Calculated properties

Formula & Case & Functional & Remark & Result \\
\hline
amorphous InGaZnO4 of low density (5.53 g/cm³) & O atom (bonded to 2 In and 1 Ga; 3.71 Å from the defect) at an O vacancy holding one H (charge -1; as H on metal; the missing O was bonded to 2 In and 1 Ga; nearest metals Ga at 2.0 Å, In at 2.6 Å, In at 2.9 Å, Ga at 2.9 Å and Zn at 3.3 Å) & r2SCAN meta-GGA & such values missed their lab check; a learned potential made the glass; metals trap two of the electrons, and in HSE06 such forms are almost never as stable as charge +1 & ¹⁷O quadrupole coupling constant (C_Q) 3.79 MHz; asymmetry parameter η of the electric field gradient tensor 0.06 \\
α-cristobalite SiO2(101) with 4.9 single silanols per nm² & adsorbed product of the step O-Hf(NEtMe)3* + H2O2 → O-Hf(NEtMe)2(OOH)* + HNEtMe (earlier: Hf(NEtMe)4 binds at O-H and loses NEtMe as HNEtMe), coverage 0.61 per nm² & r2SCAN on r2SCAN+rVV10 geometries & the product may have lower forms & ΔVL on adsorption with respect to the adsorbate-free substrate -0.17 eV \\